Computed values

We ran DFT (r2SCAN) on an O atom (neighbours Ga at 1.80 Å (which has 4 O), Zn at 1.86 Å (4 O), Zn at 1.94 Å (4 O); 2.52 Å from the defect) at an O vacancy (charge +2; the missing O was bonded to 1 In, 1 Ga and 1 Zn; nearest metals In at 1.7 Å, Zn at 2.1 Å, Zn at 3.0 Å, Ga at 3.1 Å and Ga at 3.4 Å) in non-crystalline InGaZnO4 (remark: such values missed their lab check; a learned potential made the glass; includes a lasting rearrangement of the glass) and found that its quadrupole coupling C_Q of ¹⁷O is 4.81 MHz and its field-gradient asymmetry η is 0.16.